DFT results

Task: estimate the SevenNet-l3i5 (machine-learned potential) result for CaMn2Bi2 (No. 11) (remark: not the ground state).
Answer: shear modulus (Hill average) 15.05 GPa, Young's modulus (Hill average) 37.13 GPa, Poisson's ratio (Hill average) 0.233, longitudinal speed of sound in a polycrystal 2.416 km/s, transverse speed of sound in a polycrystal 1.425 km/s and elastic Debye temperature 159.8 K

Q: What does EAM (force field) give for Fe2PtCo6 (No. 12)?
A: The shear modulus (Hill average) is 40.20 GPa, the Young's modulus (Hill average) is 112.0 GPa, the highest zone-centre vibration of the computed cell is 299.1 cm⁻¹, the Poisson's ratio (Hill average) is 0.393, the longitudinal speed of sound in a polycrystal is 4.623 km/s and the transverse speed of sound in a polycrystal is 1.944 km/s.

Q: What does EAM (force field) give for Fe2Pd8Ag (No. 12)?
A: The shear modulus (Hill average) is 49.85 GPa, the Young's modulus (Hill average) is 137.2 GPa, the Poisson's ratio (Hill average) is 0.376, the longitudinal speed of sound in a polycrystal is 4.723 km/s, the transverse speed of sound in a polycrystal is 2.104 km/s and the elastic Debye temperature is 290.8 K.

Q: What does DFT (r2SCAN) give for SrFeRuO6 (No. 149)?
A: The shear modulus (Hill average) is 47.29 GPa, the Young's modulus (Hill average) is 124.4 GPa, the largest spin moment on one atom is 2.598 μB, the energy of mixing from SrRu2O6 and SrFe2O6 in the P-31m structure is -13.22 meV/atom, the Poisson's ratio (Hill average) is 0.316 and the longitudinal speed of sound in a polycrystal is 6.068 km/s.